compound & symmetry & method & remark & result \\
\hline
Ga4Se3S & Cm & r2SCAN+D3(BJ) & - & hole mass (harmonic mean over directions) 0.360 m_e \\
Hf$_8$Ti$_4$OsRu$_3$ & I4/mmm, tetragonal & BEEF-vdW & doubtful: the cell and its end members may not have kept one structure & energy of mixing from Hf2TiRu and Hf2TiOs in the P4/mmm structure -0.744 meV/atom \\